r2SCAN+rVV10 predicts that the reaction O-Al(acac)2* + H2O + H2O → O-Al(OH)(acac)* + Hacac + H2O (co-reactant's ligand exchange; following O-H* + Al(acac)3 → O-Al(acac)2* + Hacac; the grafted Al is bonded to one O of the surface) on (101)-oriented alpha-cristobalite SiO<sub>2</sub> with a silanol number of 4.9 OH/nm2 (all single silanols) (calculated in a cell of 1.63 square nanometers) (remark: not checked against measurements) has a joint adsorption energy of both molecules before reaction, negative if bound of -1.05 eV, an energy of reaction ΔE<sub>r</sub> (reactants and products both separated) of 0.96 eV, an energy of reaction ΔE<sub>r</sub> at the most favourable site studied (reactants and products both separated) of 0.66 eV, a net energy change for adsorption plus surface reaction, starting from separated reactants and excluding product desorption of -0.36 eV and a combined desorption energy of both gaseous products of 1.32 eV.